| crystal | system | theory | remark | result |
|---|---|---|---|---|
| amorphous phase of In-Ga-Zn-O with 1:1:2 cation stoichiometry | O vacancy (charge +1; the missing O was bonded to 2 In and 2 Zn; nearest metals Zn at 1.9 Å, In at 2.0 Å, In at 2.5 Å, Zn at 3.0 Å and Ga at 3.4 Å) | HSE06 on r2SCAN geometries | not checked against measurements; a learned potential made the glass; this form is never the stable one in HSE06 | square root of the second central moment of the full EPR spectrum due to In, Ga and H hyperfine interactions 337.0 mT; standard deviation of the full EPR spectrum due to In, Ga and H hyperfine splittings excluding the largest-contributing nucleus 18.6 mT; spin-density participation ratio normalised to a cell of about 160 atoms 0.042 |
| amorphous In-Zn oxide (In:Zn = 1:3) | interstitial H (charge 0; as H on metal; nearest metals Zn at 1.7 Å, Zn at 1.8 Å, Zn at 2.5 Å, Zn at 2.8 Å and Zn at 2.8 Å) | HSE06 on r2SCAN geometries | not checked against measurements; a learned potential made the glass; the structure isn't a minimum in HSE06; this form is never the stable one in HSE06 | square root of the second central moment of the full EPR spectrum due to In, Ga and H hyperfine interactions 15.6 mT; standard deviation of the full EPR spectrum due to In, Ga and H hyperfine splittings excluding the largest-contributing nucleus 3.6 mT; spin-density participation ratio normalised to a cell of about 150 atoms 0.054 |
| amorphous Ga$_2$O$_3$ (a-Ga$_2$O$_3$) | O vacancy holding one H (charge 0; as H on metal; the missing O was bonded to 3 Ga; nearest metals Ga at 2.2 Å, Ga at 2.4 Å, Ga at 2.6 Å, Ga at 3.1 Å and Ga at 3.3 Å) | HSE06 on r2SCAN geometries | not checked against measurements; a learned potential made the glass; this form is never the stable one in HSE06 | square root of the second central moment of the full EPR spectrum due to In, Ga and H hyperfine interactions 184.5 mT; standard deviation of the full EPR spectrum due to In, Ga and H hyperfine splittings excluding the largest-contributing nucleus 2.3 mT; spin-density participation ratio normalised to a cell of about 180 atoms 0.014 |
| amorphous Ga-Zn oxide (Ga:Zn = 5:1) | interstitial H (charge 0; with a neutral H atom or a hole on O) | LAK on r2SCAN geometries | not checked against measurements; a learned potential made the glass; such forms are almost never the stable ones | second-moment width √M$_2$ of the whole EPR spectrum from In, Ga and H hyperfine couplings (mean value for 5 sites) 20.9 mT; total In, Ga and H hyperfine broadening of the ESR signal (1σ), lowest of 5 sites 19.7 mT; rms width of the whole ESR spectrum from In, Ga and H hyperfine splittings (largest of 5 sites) 21.5 mT; 1σ spread over 5 sites in the rms width of the full EPR spectrum due to In, Ga and H hyperfine splittings 0.7 mT |
| low-density a-InGaZnO$_4$ (ρ = 5.53 g/cm³) | O vacancy holding one H (charge 0; as H on metal; the missing O was bonded to 3 In and 1 Zn; nearest metals In at 1.8 Å, Zn at 2.2 Å, In at 2.5 Å, In at 2.7 Å and In at 2.8 Å) | r²SCAN | not checked against measurements; a learned potential made the glass; it may ionize in a larger cell; this form is never the stable one in HSE06 | square root of the second central moment of the full EPR spectrum due to In, Ga and H hyperfine interactions 259.8 mT; standard deviation of the full EPR spectrum due to In, Ga and H hyperfine splittings excluding the largest-contributing nucleus 19.0 mT; spin-density participation ratio normalised to a cell of about 170 atoms 0.047 |
| non-crystalline In-Ga oxide of metal composition In:Ga = 1:5 | O vacancy holding one H (charge 0; as H on metal; the missing O was bonded to 1 In and 2 Ga; nearest metals Ga at 1.8 Å, Ga at 2.0 Å, In at 2.1 Å, Ga at 3.6 Å and Ga at 3.6 Å) | HSE06 on r2SCAN geometries | not checked against measurements; a learned potential made the glass; it may ionize in a larger cell; this form is never the stable one in HSE06 | square root of the second central moment of the full EPR spectrum due to In, Ga and H hyperfine interactions 161.6 mT; standard deviation of the full EPR spectrum due to In, Ga and H hyperfine splittings excluding the largest-contributing nucleus 23.1 mT; spin-density participation ratio normalised to a cell of about 180 atoms 0.020 |
| amorphous phase of In-Ga-Zn-O with 5:1:6 cation stoichiometry | interstitial H (charge 0; as H on metal; nearest metals Zn at 1.7 Å, Zn at 1.8 Å, Ga at 2.9 Å, In at 3.0 Å and Zn at 3.1 Å) | r²SCAN | not checked against measurements; a learned potential made the glass; the structure isn't a minimum in HSE06; this form is never the stable one in HSE06 | square root of the second central moment of the full EPR spectrum due to In, Ga and H hyperfine interactions 13.0 mT; standard deviation of the full EPR spectrum due to In, Ga and H hyperfine splittings excluding the largest-contributing nucleus 9.9 mT; spin-density participation ratio normalised to a cell of about 160 atoms 0.112 |
| amorphous In-Zn oxide (In:Zn = 1:1) | interstitial H (charge 0; as H on metal; nearest metals Zn at 1.7 Å, In at 2.1 Å, Zn at 2.4 Å, Zn at 2.9 Å and In at 3.0 Å) | LAK on r2SCAN geometries | not checked against measurements; a learned potential made the glass; the structure isn't a minimum in HSE06; this form is never the stable one in HSE06 | square root of the second central moment of the full EPR spectrum due to In, Ga and H hyperfine interactions 23.9 mT; standard deviation of the full EPR spectrum due to In, Ga and H hyperfine splittings excluding the largest-contributing nucleus 14.7 mT; spin-density participation ratio normalised to a cell of about 160 atoms 0.052 |
| amorphous phase of In-Ga-Zn-O with 1:2:1 cation stoichiometry | O vacancy (charge +1; the missing O was bonded to 1 In, 2 Ga and 1 Zn; nearest metals Ga at 1.8 Å, In at 1.9 Å, Ga at 2.5 Å, Zn at 2.6 Å and Ga at 3.8 Å) | r²SCAN | not checked against measurements; a learned potential made the glass; this form is never the stable one in HSE06 | square root of the second central moment of the full EPR spectrum due to In, Ga and H hyperfine interactions 118.3 mT; standard deviation of the full EPR spectrum due to In, Ga and H hyperfine splittings excluding the largest-contributing nucleus 62.0 mT; spin-density participation ratio normalised to a cell of about 170 atoms 0.050 |
| amorphous phase of In-Ga-Zn-O with 2:3:1 cation stoichiometry | O vacancy holding one H (charge 0; as H on metal; the missing O was bonded to 1 In and 2 Ga; nearest metals Ga at 1.8 Å, Ga at 1.9 Å, In at 2.2 Å, Ga at 3.5 Å and Ga at 3.8 Å) | LAK on r2SCAN geometries | not checked against measurements; a learned potential made the glass; this form is never the stable one in HSE06 | square root of the second central moment of the full EPR spectrum due to In, Ga and H hyperfine interactions 65.7 mT; standard deviation of the full EPR spectrum due to In, Ga and H hyperfine splittings excluding the largest-contributing nucleus 26.8 mT; spin-density participation ratio normalised to a cell of about 170 atoms 0.048 |
| non-crystalline In-Zn oxide of metal composition In:Zn = 5:1 | O vacancy (charge +1; the missing O was bonded to 4 In; nearest metals In at 1.9 Å, In at 2.1 Å, In at 2.4 Å, In at 2.9 Å and In at 3.7 Å) | r²SCAN | not checked against measurements; a learned potential made the glass; it may ionize in a larger cell; this form is never the stable one in HSE06 | square root of the second central moment of the full EPR spectrum due to In, Ga and H hyperfine interactions 310.8 mT; standard deviation of the full EPR spectrum due to In, Ga and H hyperfine splittings excluding the largest-contributing nucleus 54.3 mT; spin-density participation ratio normalised to a cell of about 170 atoms 0.062 |
| amorphous In-Ga-Zn oxide (In:Ga:Zn = 2:1:1) | O vacancy (charge +1; the missing O was bonded to 4 In; nearest metals In at 1.9 Å, In at 2.3 Å, In at 2.5 Å, In at 2.7 Å and In at 3.6 Å) | LAK on r2SCAN geometries | not checked against measurements; a learned potential made the glass; this form is never the stable one in HSE06 | square root of the second central moment of the full EPR spectrum due to In, Ga and H hyperfine interactions 243.3 mT; standard deviation of the full EPR spectrum due to In, Ga and H hyperfine splittings excluding the largest-contributing nucleus 28.2 mT; spin-density participation ratio normalised to a cell of about 170 atoms 0.054 |
| amorphous phase of In-Ga-Zn-O with 3:2:1 cation stoichiometry | O vacancy holding two H (charge +1; as H2; the missing O was bonded to 2 In, 1 Ga and 1 Zn; nearest metals Ga at 2.0 Å, Zn at 2.6 Å, In at 2.8 Å, In at 3.1 Å and In at 3.6 Å) | r²SCAN | not checked against measurements; a learned potential made the glass; it may ionize in a larger cell; this form is never the stable one in HSE06 | square root of the second central moment of the full EPR spectrum due to In, Ga and H hyperfine interactions 120.0 mT; standard deviation of the full EPR spectrum due to In, Ga and H hyperfine splittings excluding the largest-contributing nucleus 52.4 mT; spin-density participation ratio normalised to a cell of about 170 atoms 0.025 |
| amorphous phase of In-Ga-Zn-O with 1:4:1 cation stoichiometry | O vacancy (charge +1; the missing O was bonded to 3 Ga; nearest metals Ga at 1.8 Å, Ga at 2.0 Å, Ga at 2.2 Å, Zn at 2.9 Å and Ga at 2.9 Å) | LAK on r2SCAN geometries | not checked against measurements; a learned potential made the glass; it may ionize in a larger cell; this form is never the stable one in HSE06 | square root of the second central moment of the full EPR spectrum due to In, Ga and H hyperfine interactions 85.8 mT; standard deviation of the full EPR spectrum due to In, Ga and H hyperfine splittings excluding the largest-contributing nucleus 16.2 mT; spin-density participation ratio normalised to a cell of about 170 atoms 0.039 |
| amorphous Ga-Zn oxide (Ga:Zn = 1:1) | O vacancy holding one H (charge 0; as H on metal; the missing O was bonded to 2 Ga and 1 Zn; nearest metals Ga at 1.8 Å, Zn at 2.0 Å, Ga at 2.9 Å, Zn at 3.0 Å and Zn at 3.1 Å) | LAK on r2SCAN geometries | not checked against measurements; a learned potential made the glass; this form is never the stable one in HSE06 | square root of the second central moment of the full EPR spectrum due to In, Ga and H hyperfine interactions 95.4 mT; standard deviation of the full EPR spectrum due to In, Ga and H hyperfine splittings excluding the largest-contributing nucleus 5.4 mT; spin-density participation ratio normalised to a cell of about 160 atoms 0.040 |
| amorphous phase of In-Ga-Zn-O with 2:1:2 cation stoichiometry | O vacancy holding one H (charge 0; as H on metal; the missing O was bonded to 2 In and 2 Zn; nearest metals Zn at 1.9 Å, In at 2.1 Å, In at 2.3 Å, Zn at 2.4 Å and Ga at 2.7 Å) | r²SCAN | not checked against measurements; a learned potential made the glass; it may ionize in a larger cell; this form is never the stable one in HSE06 | square root of the second central moment of the full EPR spectrum due to In, Ga and H hyperfine interactions 97.1 mT; standard deviation of the full EPR spectrum due to In, Ga and H hyperfine splittings excluding the largest-contributing nucleus 15.4 mT; spin-density participation ratio normalised to a cell of about 160 atoms 0.042 |